DFT results

[DD-r2SCANH with spin-orbit coupling] Sr₃TeS₂ (P3̄m1): minimum direct energy gap less the fundamental gap with the dielectric-dependent hybrid DD-r²SCANH = 0.93 eV